{"formula": "Sc8Se3S4", "sg": "C2/m, no. 12", "case": "V_{Sc}^{0} (next to 3 S and 2 Se), 30 atoms per supercell, pure elements as reference", "xc": "HSE06", "remark": "doubtful: it includes the strain energy of another functional's geometry", "defect formation energy [eV]": 0.8}
{"formula": "Sc2HfIr3", "sg": "P4/mmm", "case": "(110) surface, 6.6 Å film", "xc": "vdW-DF-cx", "remark": "doubtful", "near-Fermi-level density of states (DOS, window half-width ≈ 0.2 eV) [states/eV per atom]": 0.664}
{"formula": "Sr2SiO4", "sg": "P21/m", "case": "(110) surface, 7.7 Å film", "xc": "r2SCAN+D3(BJ)", "remark": "doubtful: it includes the strain energy of another functional's geometry", "E_surf [J/m2]": 1.3}
{"formula": "La2YSb3O8I2", "sg": "I4mm", "xc": "r2SCAN", "calculated E_gap [eV]": 1.5}
{"formula": "YAgS2", "sg": "P3m1, no. 156", "case": "S_{Ag}^{0}, 36 atoms per supercell, pure elements as reference", "xc": "r2SCAN+D3(BJ)-ATM", "remark": "doubtful: it includes the strain energy of another functional's geometry", "defect formation energy [eV]": 1.6}
{"formula": "Sc6As5Te", "sg": "C2/m, no. 12", "case": "Te_{Sc}^{0} (site 2 of 2), 36 atoms per supercell, pure elements as reference", "xc": "HSE06", "remark": "doubtful: it includes the strain energy of another functional's geometry", "defect formation energy [eV]": 5.7}
{"formula": "BeP2", "sg": "C2/c, no. 15", "case": "Cu_{Be} (site 2 of 2), 1 in every 8 substituted", "xc": "r2SCAN", "lattice constant a [angstrom]": 10.00, "cell parameter along the b axis [angstrom]": 10.01, "cell parameter along the c axis [angstrom]": 8.044, "average distance from the dopant site to its 4 nearest neighbors [angstrom]": 2.229, "volume change per atom [%]": 1.130}
{"formula": "YWN3 (001)", "sg": "C2/c, no. 15", "case": "slab thickness = 11.6 Å", "xc": "TM", "calculated E_gap [eV]": 1.7}
{"formula": "ZrGeO4", "sg": "I41/amd", "case": "H substituting for O, 1 in 24", "xc": "HSE06", "lattice constant a [angstrom]": 6.689, "cell parameter along the c axis [angstrom]": 6.284, "mean distance between the dopant and the closest atom [angstrom]": 1.814, "volume change per atom [%]": 0.062}
{"formula": "Ti5Ru6Al (001)", "sg": "Immm, no. 71", "case": "slab thickness = 6.4 Å", "xc": "r2SCAN", "near-Fermi-level density of states (DOS, window half-width ≈ 0.2 eV) [states/eV per atom]": 0.710}
{"formula": "Ta5Ti3C8", "sg": "C222, no. 21", "case": "Ti_{Ta}^{0} (site 2 of 4), simulation box of 32 atoms", "xc": "PBEsol", "near-Fermi-level density of states (DOS, window half-width ≈ 0.4 eV) [states/eV per atom]": 0.294}
{"formula": "GaAlPAs", "sg": "Pmm2, no. 25", "case": "Ga_{As}^{0}, 32 atoms per supercell, pure elements as reference", "xc": "r2SCAN", "defect formation energy [eV]": 3.1}